formula  case  theory  remark  result
gaseous Ir(Me-amd)(chd)  Me-amd: N,N'-dimethylacetamidinato, chd: 1,3-cyclohexadiene  PBE0-D3(BJ)  -  Ir-N distance (centre to ligand) 2.067 Å; shortest Ir-C distance (centre to ligand) 2.077 Å; longest Ir-C distance (centre to ligand) 2.117 Å; intrinsic atomic orbital charge on the central Ir 0.60 e; Bader charge on the central Ir 0.66 e
gas-phase dissociation CuCp(SMe2)⁺ → Cu(SMe2) + Cp⁺  -  ωB97M-V//ωB97X-D3(BJ)  not checked against measurements  dissociation energy at 0 K 4.90 eV
α-cristobalite SiO2(101) surface with a single-silanol density of 4.9 nm⁻²  reaction O-SiMe3* + ZrCp(NMe2)3 → O-Zr(C5H5)(NMe2)2* + SiMe3(NMe2) (inhibitor's displacement; following O-H* + SiMe3(NMe2) → O-SiMe3* + HNMe2; the grafted Si is bonded to one O of the surface), 1.63 nm² slab cell  r2SCAN+rVV10  not checked against measurements; a lower path may exist; includes a rearrangement after desorption  overall barrier (largest rise from any state to a later one, desorption included) 2.19 eV
gaseous ZrCl3(NCO)⁻  doublet, anion of: trichloro(isocyanato)zirconium  ωB97X-D3(BJ)  -  Zr-Cl distance (center to ligand) 2.423 Å; Zr-N distance 2.117 Å; smallest Cl-Zr-Cl angle 101 degrees; largest Cl-Zr-Cl angle 131 degrees; smallest Cl-Zr-N angle 99 degrees; largest Cl-Zr-N angle 129 degrees
gas-phase dissociative ionization e⁻ + SnCl3(OEt) → SnCl3 + OEt⁺ (rearranged) + 2 e⁻  -  r2SCAN-D4//ωB97X-D3(BJ)  not checked against measurements  thermochemical threshold energy at 0 K 9.24 eV
free-standing (111) slab of monoclinic (P21/c) Hf0.5Zr0.5O2 with 5 cation layers  alternating Hf and Zr planes, -3% biaxial strain, clean surfaces  r2SCAN+rVV10  this method missed its lab check  change from the bulk in the spacing between cation layers 1 and 2 (counted from the face with the higher vacuum level) 0.2 %; change from the bulk in the spacing between cation layers 2 and 3 (counted from the face with the higher vacuum level) 1.3 %; change from the bulk in the spacing between cation layers 3 and 4 (counted from the face with the higher vacuum level) 1.2 %; change from the bulk in the spacing between cation layers 4 and 5 (counted from the face with the higher vacuum level) 0.3 %
amorphous In-Ga-Zn-O (In:Ga:Zn = 1:2:1)  O atom (bonded to 2 Ga and 1 Zn; 3.30 Å from the defect) at an O vacancy (charge 0; the missing O was bonded to 3 Ga; nearest metals Ga at 1.5 Å, Ga at 1.7 Å, Ga at 2.6 Å, Ga at 3.4 Å and Zn at 3.4 Å)  r²SCAN  not checked against measurements; a learned potential made the glass; with the core hole its sign may differ  initial-state O 1s binding-energy shift (relative to its element's mean in the defect-free film) -0.65 eV; initial-state O 1s binding-energy shift (relative to the same atom without the defect) -0.10 eV
amorphous In-Ga-Zn-O (In:Ga:Zn = 4:2:3)  O atom (bonded to 2 In, 1 Ga and 1 Zn; 2.27 Å from the defect) at an O vacancy (charge +2; the missing O was bonded to 2 In, 1 Ga and 1 Zn; nearest metals Zn at 2.0 Å, In at 2.2 Å, Ga at 2.3 Å, In at 2.6 Å and Zn at 3.1 Å)  HSE06 on r2SCAN geometries  such values missed their lab check; a learned potential made the glass  quadrupole coupling C_Q of ¹⁷O 3.45 MHz